Computed values

- bare Mo(110) vs. a-SiO2 (4.1 OH/nm²), initial uptake of MoO2Cl2 after the inhibitor methanesulfonic acid (100 Pa; a full layer wherever it stays), precursor partial pressure 10 Pa: transition-state theory on optB88-vdW//r²SCAN+rVV10 (no better than guessing on published processes) (remark: r2SCAN+rVV10 missed its lab check on sticking probabilities; first steps on ideal surfaces, not a film's selectivity; one patch of a glass that a learned potential made; the limits are for a further step that takes 1 s or no time; the slab has a lower form; this approach missed its lab check on selectivity; uptake on Mo(110) is rough) lower limit of the common logarithm of the Mo(110)-to-SiO2 uptake-rate ratio at 250 °C -1.2, maximum log10 ratio of uptake rates, Mo(110) over SiO2, at 250 °C (upper bound) 8.8